Calculations on ordered WGe$_{0.5}$Si$_{0.5}$O$_{4}$ (space group Pmmm) with PBE yield a lattice constant a of 2.783 Å, a lattice constant b of 6.641 Å and a lattice constant c of 6.744 Å.
With HSE06, we obtain for S substituting for N (site 5 of 6) in Al₄GaInN₆ (space group Cm, No. 8) (with 8.33% sulfur) (remark: doubtful: the moment doesn't fit the electron count, so bands are partly filled on this k-mesh) a theoretical widest gap near the Fermi level of 2.106 eV, a theoretical gap between filled and empty levels of 0.000 eV, a net spin moment of the cell of 0.748 μB and a largest spin moment on one atom of 0.099 μB.